the reaction CH3C(C)C(CH3)CO* + O* → CH2C(C)C(CH3)CO* + OH* on Ru(10-15); rev-vdW-DF2; stretched C-H bond length in the TS geometry (bond breaking) 1.43 Å; H-O bond length in the transition state (forming bond) 1.21 Å; rigid-slab imaginary frequency at the first-order saddle point, given as a positive number 1437 cm-1; net adsorbate charge at the transition state from Bader analysis -1.80 e; ZPE correction to the forward barrier -0.14 eV
H-transfer step from adsorbed CH3CHCH2 to the Co(0001) surface, CH3CHCH2* → CH2CHCH2* + H*; rev-vdW-DF2; stretched C-H bond length in the TS geometry (bond breaking) 1.48 Å; rigid-slab imaginary frequency at the first-order saddle point, given as a positive number 878 cm-1; net adsorbate charge at the transition state from Bader analysis -0.38 e; ZPE correction to the forward barrier -0.13 eV
elementary step CH3* + * → CH2* + H* on TaSi2(10-12) with Si termination; rev-vdW-DF2; stretched C-H bond length in the TS geometry (bond breaking) 1.73 Å; rigid-slab imaginary frequency at the first-order saddle point, given as a positive number 969 cm-1; net adsorbate charge at the transition state from Bader analysis -1.08 e; ZPE correction to the forward barrier -0.13 eV
cyclo[C(CCH3)CCHCHCH](ads) → cyclo[C(CCH2)CCHCHCH](ads) + H(ads) over Si-terminated NiSi2 (111); rev-vdW-DF2; stretched C-H bond length in the TS geometry (bond breaking) 1.44 Å; rigid-slab imaginary frequency at the first-order saddle point, given as a positive number 1080 cm-1; net adsorbate charge at the transition state from Bader analysis -1.91 e; ZPE correction to the forward barrier -0.16 eV